silver gallium sulfide (Ag₂GaS₃) (Cc) was studied in r²SCAN+D4, where its DOS within ~0.4 eV of E_F equals 0.506 states/eV per atom.

Within PBEsol, a Co dopant on a Cu site (Co_{Cu}) in Ca-Y-Cu compound Ca₂YCu₂ (P4/mbm) (1 of 12 replaced) is found to have a DOS within ~0.4 eV of E_F of 0.781 states/eV per atom.

Within optB88-vdW, a Sr dopant on a Ca site (Sr_{Ca}) in calcium platinum arsenide (CaPtAs) (P6̄m2) (25% Sr substitution) is found to have a DOS within ~0.4 eV of E_F of 0.474 states/eV per atom.

Within PBEsol, neutral interstitial C (Cᵢ) in Cr-Rh-Sn compound CrRh₆Sn (P4/mmm) (32 atoms per supercell) is found to have a DOS within ~0.4 eV of E_F of 0.781 states/eV per atom, a spin polarization near E_F of 18.14 % and a highest spin magnetic moment among all atomic sites of 1.137 μ_B.

A Mg dopant on a Pt site (Mg_{Pt}) (site 2 of 2) in Fe-Pt compound FePt₃ (P4/mmm) (1 of 24 replaced) was studied in PBEsol, where its DOS within ~0.4 eV of E_F equals 0.897 states/eV per atom, its cell spin magnetic moment equals 0.022 μ_B and its highest spin magnetic moment among all atomic sites equals 3.282 μ_B.

A Sc dopant on an Y site (Sc_{Y}) in Y-Ru-Al compound YRuAl₁₁ (C2/m) (1 of 4 replaced) was studied in PBEsol, where its DOS within ~0.4 eV of E_F equals 0.432 states/eV per atom.

A Cd dopant on a Ga site (Cd_{Ga}) (site 4 of 6) in Ga₆N₃P₂As (Pm) (1 of 12 replaced) was studied in HSE06, where its DOS within ~0.4 eV of E_F equals 0.063 states/eV per atom.

Cu₂PS₄ (I4̄2m) was studied in r²SCAN, where its DOS within ~0.4 eV of E_F equals 0.691 states/eV per atom.

Ti substituting for Hf (15-fold site) in Hf5AlSn2 (C2/c) (1 in 20) was studied in rev-vdW-DF2, where its DOS within ~0.4 eV of E_F equals 0.833 states/eV per atom.

A neutral Y-site vacancy (V_{Y}) in La-Y-In compound La₃YIn₄ (P4/mmm) (32 atoms per supercell) was studied in PBEsol, where its DOS within ~0.4 eV of E_F equals 0.849 states/eV per atom.

Within BEEF-vdW, Y₈PSe₄S₃ (R3̄m) is found to have a DOS within ~0.4 eV of E_F of 0.397 states/eV per atom.

MgPt3 (Cmmm) was studied in HISS, where its DOS within ~0.4 eV of E_F equals 0.490 states/eV per atom, its Voigt–Reuss–Hill shear modulus equals 79.14 GPa, its isotropic Young's modulus in the Voigt–Reuss–Hill (VRH) scheme equals 211.1 GPa and its polycrystalline Poisson's ratio ν (Hill average) equals 0.334.